formula  space group  case  theory  remark  surface energy [J/m2]  experimental value
TiSiC2  P63mc, no. 186  (10-10)-oriented surface, 8.4 Å film  PET-OMAD-S (machine-learned potential)  -  1.96  -
ZrTiNbN3  Imm2, no. 44  (010)-oriented surface, 4.4 Å film  PBE  -  1.25  -
yttrium nickel borocarbide  I4/mmm, no. 139  (100)-oriented surface, 5.3 Å film  r2SCAN  -  2.39  -
FeNi4  C2/m, no. 12  (100)-oriented surface, 7.2 Å film  EAM (force field)  -  1.96  -
β1-NiZn  P4/mmm, no. 123  (110)-oriented surface, 3.8 Å film  SevenNet-0 (machine-learned potential)  -  1.41  -
tantalum metal  Im-3m, no. 229  (001)-oriented surface, 8.3 Å film  SevenNet-0 (machine-learned potential)  -  2.67  Ta (Im-3m): mean surface energy = 2.5 J/m² (solid-vapor, at the melting point)
Al2S3  R-3c  (0001) surface, 10.9 Å film  PBEsol  -  0.26  -
AuAl  P21/m  (010) surface, 5.2 Å film  LDA  doubtful: it includes the strain energy of another functional's geometry  1.23  -
IrPtSi2  P21/m, no. 11  (001)-oriented surface, 6.0 Å film  PBEsol  -  2.05  -
CoNiIn2  P4/mmm, no. 123  (110)-oriented surface, 8.6 Å film  MACE-MPA-0 (machine-learned potential)  -  0.97  -
MgZn2O3  P3m1  (11-20) surface, 8.1 Å film  MACE-MPA-0 (machine-learned potential)  -  1.08  -
Ge2N2O  Cmc21, no. 36  (010)-oriented surface, 11.6 Å film  PBE+D3(BJ)  doubtful: it includes the strain energy of another functional's geometry  1.68  -